DFT results

H transfer from adsorbed NH2 to the Si/Ti-terminated C54-TiSi2(131) surface (unit cell with a < b < c) to give NH* and H* by optB88-vdW//rev-vdW-DF2 (remark: the same calculation in rev-vdW-DF2 missed its lab check) => barrier height from the adsorbed reactant to the transition state 1.13 eV
non-crystalline In–Ga–Zn oxide with [In]:[Ga]:[Zn] = 2:3:1, O atom (bonded to 1 In, 1 Ga and 2 Zn at 1.88 to 2.20 Å), defect-free, melt-quenched sample 2 by r2SCAN (remark: such values missed their lab check; a learned potential made the glass) => nuclear quadrupole coupling constant C_Q of ¹⁷O -3.64 MHz, ηQ 0.62
clean tungsten (110) surface, reaction HfCp(NMe2)3 → C11H22HfN3* + H* (by C-H scission; HfCp(NMe2)3 = (cyclopentadienyl)tris(dimethylamido)hafnium) at a full inhibitor layer of 1-hexyne (bound by BuCCH → C6H9* + ½ H2; 5.4 per nm²), surface cell area 1.48 nm² by r2SCAN+rVV10 (remark: not checked against measurements; from a constrained structure, not a true saddle) => ΔETS (vs. separated reactants) 4.52 eV, activation barrier from the adsorbed state 5.16 eV, shift of the transition-state energy by the inhibitor, inhibited less uninhibited surface, each at its best site 7.73 eV
(2×2)-O/Ru(0001) (0.25 ML, hcp hollow), O atom (bonded to H and C, and to Ru of the surface; donating an H bond to O) of intact adsorbed EtOH, θ = 0.99 nm⁻² by r2SCAN on r2SCAN+rVV10 geometries => O Bader charge (ground state) -1.19 e, O Bader charge (core-hole state, incl. hole charge) -0.79 e, extra electrons in the adsorbate's Bader volumes with the core hole relative to the ground state (overestimate of charge transfer) 0.30
a single Ru adatom on two layers of pseudomorphic Pt on Ir(111) by transition-state theory on r2SCAN+rVV10 (remark: not checked against measurements; the added element's arrangement is assumed) => hop frequency per pathway in the easiest direction at 25 °C 3.1e+09 s⁻¹, hop frequency per pathway in the easiest direction at 100 °C 1.2e+10 s⁻¹, hop frequency per pathway in the easiest direction at 250 °C 5.4e+10 s⁻¹
Cu native-oxide surrogate, Cu2O(100) with 5.6 bridging OH per square nanometer, reaction [C5H7O2]* + Ru(EtCp)2 → EtCp* + [C5H7O2]Ru(EtCp)* (Ru(EtCp)2 = bis(ethylcyclopentadienyl)ruthenium) at a full inhibitor layer of acetylacetone (enol) (bound by Hacac + OH* → C5H7O2* + H2O; 2.8 per nm²), 1.43 nm² supercell, gas pressure 10 Pa by transition-state theory on rev-vdW-DF2//r2SCAN+rVV10 (remark: not checked against measurements; from a constrained structure, not a true saddle; the constraint may raise the top; the product can fall back, so it assumes a further step that takes 1 s; with estimated vibrations) => log10 of the site-normalized net reaction rate in s⁻¹ at 150 °C, with competing channels neglected -35.8, log10 of the site-normalized net reaction rate in s⁻¹ at 250 °C, with competing channels neglected -31.5, log10 of the site-normalized net reaction rate in s⁻¹ at 350 °C, with competing channels neglected -28.6
Al3 cluster adsorbed on clean alpha-Al2O3(0001), lowest-energy geometry found, no chemical reaction with the support by rev-vdW-DF2 (remark: the same calculation in r2SCAN+rVV10 missed its lab check) => energy gain per atom on clustering of isolated adatoms (positive if clustering is favorable) 0.19 eV, E_(N−1) + E1 − EN (adsorbed clusters and isolated adatom) 0.59 eV, energy per metal atom referenced to the bulk phase of the metal 0.53 eV, E_bind per atom, free-atom reference (positive = stable) 2.81 eV
W5Si3 (pentatungsten trisilicide) (I4/mcm, tetragonal), Cl interstitial by RPBE + defect scattering theory (remark: not checked against measurements; a host atom left its site as it relaxed; spin-orbit coupling would change it) => isotropic average of the dilute-limit defect resistivity per at.% 71.4 μΩ cm per at.%
gas-phase reaction MoCl2(OH)3 → MoCl(OH)3 + Cl by ωB97M-V//PBE0-D3(BJ) => bond strength as the dissociation enthalpy at T = 298 K 251.2 kJ mol⁻¹, reaction free energy at 298 K and 1 bar 212 kJ mol⁻¹, reaction free energy at 500 K and 1 bar 185 kJ mol⁻¹, reaction free energy at 700 K and 1 bar 159 kJ mol⁻¹
transfer of one hydrogen atom from adsorbed NH2NH to the Mo/N-terminated β-Mo2N(001) surface to leave adsorbed NH2N by rev-vdW-DF2 (remark: this method missed its lab check) => barrier height from the adsorbed reactant to the transition state 1.27 eV
gas-phase reaction FeCpEt(CO)2 → FeCp(CO)2 + Et by a collision-limit estimate on ωB97M-V//PBE0-D3(BJ) (remark: not checked against measurements; unsure, as CCSD(T) disagrees) => log₁₀ of the upper-bound high-pressure-limit rate coefficient in s⁻¹ at 200 °C 2.2, log₁₀ of the upper-bound high-pressure-limit rate coefficient in s⁻¹ at 300 °C 5.4, log₁₀ of the upper-bound high-pressure-limit rate coefficient in s⁻¹ at 400 °C 7.6
the gas-phase ion-pair formation e⁻ + LaCl3(OMe2) → LaCl3⁻ + Me2O⁺ + e⁻ by B2GP-PLYP-D3(BJ)//ωB97X-D3(BJ) (remark: not checked against measurements) => thermochemical threshold Eth(0 K) 9.66 eV
the gas-phase reaction GaH2(NH2) → GaH2 + NH2 by ωB97M(2)//PBE0-D3(BJ) (remark: not checked against measurements) => bond strength as the dissociation enthalpy at T = 298 K 400.1 kJ mol⁻¹
aqueous cleavage of the Si-O bond of Si(CH3)3-OSi(OH)3 (a cluster model of a silylated oxide or low-k film) by HF with HCl, extra explicit H2O: 3, etchant: 1 mol/L, preassociated, pathway: direct, no adduct by ωB97M-V/C-PCM//B3LYP-D4 (remark: this method missed its lab check; the change with temperature is unreliable) => lg(k/s⁻¹) per bond from Eyring theory at 80 °C and c(preassociated etchant) = 1 mol/L -2.2
hydroxyl-covered hexagonal La2O3(0001) bearing 10.0 OH groups per square nanometer, surface O atom (bonded to 2 La, and to Hf of the adsorbate; 0.2 Å below the adsorbate-free surface's top heavy atom; one of 2 alike) beside the adsorbed product of the step O-H* + O-Hf(NEtMe)3* → (O)2Hf(NEtMe)2* + HNEtMe (earlier: Hf(NEtMe)4 binds at O-H and loses NEtMe as HNEtMe), θ = 0.83 nm⁻² by HSE06 ΔSCF on r2SCAN+rVV10 geometries (remark: its lab check passed, but had no case like this; one of several forms of this termination; the surface is metastable, as it has a lower form; the product may have lower forms; a little less sure, as it converged slowly) => O 1s core-electron binding energy (CEBE) from the adsorbate-free substrate's vacuum level on a scale anchored to one measured line 532.47 eV
gaseous SiHFClBr⁻, doublet, anion of: bromochlorofluorosilane by ωB97X-D3(BJ) => Hirshfeld partial charge on silicon 0.14 e, Hirshfeld partial charge on hydrogen -0.11 e, Hirshfeld partial charge on fluorine -0.25 e, Hirshfeld partial charge on chlorine -0.36 e, Hirshfeld partial charge on bromine -0.42 e, Hirshfeld spin on Si 0.58
BOC(CH3)(CHC(CH3)(O)) adsorbed on the Mo(321) surface by rev-vdW-DF2 (remark: some starts fell apart, so it may be short-lived) => nearest surface Mo distance from adsorbate B 2.23 Å, nearest surface Mo distance from adsorbate O 2.09 Å, nearest surface Mo distance from adsorbate C 2.27 Å, d_B–O of the adsorbed species 1.44 Å, maximum O-C bond length within the adsorbate 1.46 Å, maximum C-C bond length within the adsorbate 1.50 Å
amorphous InGaZnO4 (cooled at 270 K/ps), Ga atom (bonded to 4 O; to 5 O without the defect; 3.24 Å from the defect) at an O vacancy (charge 0; the missing O was bonded to 1 In, 1 Ga and 1 Zn; nearest metals Zn at 1.3 Å, Ga at 2.0 Å, In at 2.4 Å, Ga at 3.2 Å and Ga at 3.5 Å) by r2SCAN (remark: such values missed their lab check; a learned potential made the glass) => nuclear quadrupole coupling constant C_Q of ⁷¹Ga 16.5 MHz, ηQ 0.50
an isolated pair of neutral Ge and Rb atoms, lowest electronic state found, relative to the separate atoms by scalar-relativistic MP2 (remark: not checked against measurements) => interaction energy at a separation of 1.5 Å 21.49 eV, interaction energy at a separation of 1.6 Å 14.96 eV, interaction energy at a separation of 1.8 Å 7.390 eV, interaction energy at a separation of 2 Å 3.662 eV, interaction energy at a separation of 2.2 Å 1.694 eV, interaction energy at a separation of 2.4 Å 0.120 eV
SiF4 adsorbed on the Si-terminated NiSi2(111) surface by detailed balance with unit sticking on r2SCAN+rVV10//rev-vdW-DF2 (remark: the same calculation in rev-vdW-DF2 missed its lab check on binding energies) => log10(kd/s⁻¹) for desorption at 200 °C 12.7, log10(kd/s⁻¹) for desorption at 300 °C 13.0, log10(kd/s⁻¹) for desorption at 400 °C 13.1
one Ru atom on free-standing monolayer 1T-SnS2 with one S vacancy in the upper face, at its deepest site by r2SCAN+rVV10 => Δz from the sheet mid-plane (positive upward) -0.08 Å, q_Bader(Ru) 0.53 e, Ru magnetic moment (Hirshfeld) 0.00 μB, total magnetisation 0 μB, r_min(Ru–S) 2.30 Å, r_min(Ru–Sn) 2.69 Å
atomic boron overlayer on the cobalt (0001) surface, supercell area of 0.85 nm² by rev-vdW-DF2 (remark: the surface itself rearranges) => work function at an adsorbate density of 23.5 nm⁻² 5.22 eV, mean Bader partial charge summed over each adsorbate, at 23.5 adsorbates per square nanometer -0.10 e
hydrolysis of the Si–O bond in SiH(OSiH3)2–OSiH3 (hydrogen silsesquioxane cluster model) in water, extra explicit H2O: 3, medium: pure water, mechanism: associative by ωB97M-V/SMD//B3LYP-D4 (remark: this method missed its lab check) => electronic energy of the pre-reaction complex with respect to the separated reactants -26.0 kJ mol⁻¹, electronic energy of TS1 (Si–O bond formation) relative to the isolated reactants -1.4 kJ mol⁻¹, electronic energy of INT1 (adduct) relative to the isolated reactants -7.2 kJ mol⁻¹, second-step (H transfer) transition-state electronic energy relative to the reactants at infinite separation 27.8 kJ mol⁻¹, electronic energy of the adduct intermediate IM2 with respect to the separated reactants 19.4 kJ mol⁻¹, electronic energy change from the separated reactants to the third transition state, in which the Si–O bond is cleaved and H is transferred 22.0 kJ mol⁻¹
a-Ga-Zn-O (cation ratio Ga:Zn = 5:1), O atom (bonded to 2 Ga and 1 Zn; 3.37 Å from the defect) at interstitial H (charge -1; as a hydroxyl; nearest metals Ga at 2.6 Å, Zn at 2.7 Å, Ga at 3.1 Å, Ga at 3.2 Å and Ga at 3.3 Å) by r2SCAN (remark: not checked against measurements; a learned potential made the glass; metals trap two of the electrons, and in HSE06 such forms are almost never as stable as charge +1; includes a lasting rearrangement of the glass; without the cell's charged background, about 0.2 eV higher per unit of positive charge; with the core hole its sign may differ) => O 1s XPS binding energy shift (initial-state approximation) referenced to the mean of all O sites in the defect-free film 0.02 eV, initial-state O 1s core-level shift (CLS) from the same atom's binding energy in the pristine structure -0.15 eV